Compound; Space group; System; Theory; Remark; Result
Sn3HfS3Se5; P3m1, No. 156; -; r²SCAN+rVV10; -; "ρ 5.701 g/cm³; mean NN distance 2.638 Å; unit cell dimension a 3.751 Å; unit cell dimension c 24.52 Å; average Hf-site bond length (6 nearest neighbors) 2.616 Å"
C10H18Br2N4S2Sn; P-1, No. 2; -; r²SCAN+D3(BJ); -; calculated direct band gap 3.792 eV
CoPt3Ni2Ta3; Imm2, No. 44; -; MACE-MPA-0 (machine-learned potential); -; ΔEf -0.01 eV atom⁻¹
K2AgAuO2; C2/m; -; DFT-PBEsol; doubtful; effective mass of electrons 0.71 m₀
NaSrSb; P63/mmc; -; AM05; -; ΔEf -0.74 eV atom⁻¹
ordered ScHf0.5Zr1.5Zn3; I4mm, No. 107; +2% biaxial strain parallel to (001), zero out-of-plane strain; DFT-PBEsol; -; "density of electronic states g(E) within roughly 0.4 eV on either side of the Fermi level 0.745 states/eV per atom; E(ε) − E(0) 9.249 meV atom⁻¹; average in-plane stress (σxx + σyy)/2 (tensile > 0) 3.965 GPa"
Mg2ZrCu; I4/mmm, No. 139; -; PET-OMat-S (machine-learned potential); -; "VRH shear modulus G 35.53 GPa; Hill-averaged Young's modulus 90.49 GPa; elastic stiffness coefficient c11 109.3 GPa; elastic stiffness coefficient c12 43.02 GPa; elastic stiffness coefficient c13 52.86 GPa; elastic stiffness coefficient c33 84.60 GPa"
BaYCuNiO5; P4mm, No. 99; -; vdW-DF; -; density of electronic states g(E) within roughly 0.2 eV on either side of the Fermi level 0.415 states/eV per atom